| Compound | Symmetry | System | Functional | Work function [eV] |
|---|---|---|---|---|
| TaNb<sub>2</sub>C<sub>2</sub>(010) slab | No. 15 | - | r2SCAN | 2.89 |
| Ag<sub>3</sub>SnTe<sub>3</sub>(2-1-13) slab | No. 148 | - | r2SCAN+rVV10 | 5.12 |
| Nb<sub>3</sub>Rh<sub>7</sub>(11-2) slab | No. 12 | - | r2SCAN | 4.84 |
| rock-salt LaBi(100) slab | - | - | r2SCAN | 3.77 |
| Hf9W4Co | P63/mmc | (10-11) surface, no spin | r2SCAN | 3.90 |
| MnFe<sub>4</sub>Ga(-221) slab | No. 2 | - | r2SCAN | 4.59 |
| Fe<sub>2</sub>Ni<sub>5</sub>Ga(110) slab | No. 69 | - | r2SCAN | 4.93 |
| LaPd5 | P6/mmm | (20-21) surface | PBEsol | 4.23 |
| Hf<sub>2</sub>Zn(116) slab | No. 139 | - | r2SCAN+rVV10 | 3.65 |
| Nd<sub>4</sub>Rh<sub>2</sub>Hg<sub>5</sub>(100) slab | No. 10 | - | r2SCAN | 3.86 |
| MgFe<sub>6</sub>Ge<sub>6</sub>(0001) slab | No. 191 | - | r2SCAN | 5.06 |
| rock-salt ScS | Fm-3m | (100) surface | r2SCAN | 2.73 |